Calculated properties

With ωB97M-V with measured sublimation enthalpies, we obtain for the reaction WOCl4(g) + 8/17 (CH3)3CNH2(g) → W(s) + 5/17 CH3CCH(g) + CO(g) + 4/17 N2(g) + 4 HCl(g) (remark: this method missed its lab check) a ΔH(298 K) of reaction of 2.77 eV.
Calculations on the reaction Ti(N(CH3)2)3Cp(g) + 2 SiH3N(CH3)2(g) → TiSi2(s) + CpH(g) + 3 HN(CH3)2(g) + 2 CH3NCH2(g) + 2 H2(g) with CCSD(T) with measured sublimation enthalpies and rev-vdW-DF2's formation energy of the solid yield a ΔH(298 K) of reaction of 2.99 eV.
Calculations on the reaction Sc(Me-amd)Cp2(g) + SiH3Cl(g) → ScSi(s) + 5/2 CpH(g) + 3/2 HCN(g) + 9/4 H2(g) + 1/4 N2(g) + HCl(g) (Me-amd: N,N'-dimethylacetamidinate) with ωB97M-V with measured sublimation enthalpies and rev-vdW-DF2's formation energy of the solid (remark: this method missed its lab check) yield a ΔH(298 K) of reaction of 5.94 eV.
Calculations on the reaction NiCp2(g) + 1/3 (CH3)2NNH2(g) → Ni(s) + 2 CpH(g) + 2/3 HCN(g) with ωB97M-V with measured sublimation enthalpies (remark: this method missed its lab check) yield a ΔH(298 K) of reaction of -0.04 eV.
Calculations on the reaction MoO2(acac)2(g) + 2 Si2H6(g) → Mo(s) + 2 CH3C(O)CHCCH2(g) + 4 SiO(g) + 7 H2(g) (acac: acetylacetonate) with ωB97M(2) with measured sublimation enthalpies (remark: the same calculation in ωB97M-V missed its lab check) yield a ΔH(298 K) of reaction of 8.12 eV.